optB88-vdW//rev-vdW-DF2 predicts that SiCl3N(CH3)2(ads) → N(CH3)2(ads) + SiCl3(ads) on Si-terminated t-MoSi2(112) (remark: not checked against measurements) has a surface reaction energy ΔE, each adsorbate in its own cell of -0.87 eV. DFT-r2SCAN gives an O atom (neighbours Ga at 1.80 Å (which has 3 O), Zn at 1.87 Å (4 O), Zn at 1.94 Å (4 O); 1.63 Å from the defect) at an O vacancy (charge +1; the missing O was bonded to 1 Ga and 2 Zn; nearest metals Ga at 1.5 Å, Zn at 2.1 Å, Zn at 2.2 Å, Ga at 2.9 Å and Ga at 3.2 Å) in amorphous gallium-zinc oxide (1:1 Ga:Zn) (remark: a learned potential made the glass; this form is never the stable one in HSE06) an atomic s spin population ρ_s in the PAW sphere of 0.007 electrons and a p-electron spin moment of the atom within its PAW sphere of 0.063 electrons. RPBE//r2SCAN+rVV10 predicts that the reaction H* + H* → H2(g) (recombinative desorption) at the two atoms of one dimer (Si-H and Si-H) on otherwise clean (001) surface of Si0.25Ge0.75, 2×1 reconstructed (lateral cell area of 2.51 nm²) (remark: r2SCAN+rVV10 missed its lab check on barriers; one random arrangement of the alloy) has a forward activation energy of 2.27 eV and a reverse activation barrier measured from the adsorbed final state of 0.70 eV. r2SCAN-D4//ωB97X-D3(BJ) gives the gas-phase ion-pair formation e⁻ + CuF(NH2) → Cu(NH2)⁺ + F⁻ + e⁻ (remark: not checked against measurements; the double hybrid and the other functionals disagree) a 0 K thermochemical threshold energy of 9.34 eV. ωB97M-V//ωB97X-D3(BJ) predicts that the gas-phase dissociative ionization e⁻ + SiMe(OMe)3 → Si(OMe)3⁺ + CH3 + 2 e⁻ (remark: not checked against measurements) has a 0 K thermochemical threshold energy of 10.19 eV. r2SCAN-D4//ωB97X-D3(BJ) predicts that gas-phase negative ion formation via e⁻ + WOCl4(OH2) → WOCl3(OH2)⁻ + Cl (remark: not checked against measurements; a ground state's spin is unsure) has a 0 K thermochemical threshold energy of 1.31 eV. ωB97M-V without VV10//ωB97X-D3(BJ) predicts that gaseous Fe(CO)(NO) (name: carbonyl(nitrosyl)iron) (remark: not checked against measurements; spin-contaminated) has a rotationally averaged electronic polarisability in the static limit of 10.3 Å³. dielectric-dependent r2SCAN hybrid on r2SCAN geometries predicts that the perfect dislocation of pure screw character in Si (No. 227) (Burgers vector 1/2⟨110⟩, line along ⟨110⟩, core structure: shuffle set, in the middle of a six-membered ring, dipole array with cores 19 Å apart) (remark: not checked against measurements) has a dislocation energy per unit length, including core and elastic contributions of 1.125 eV/Å.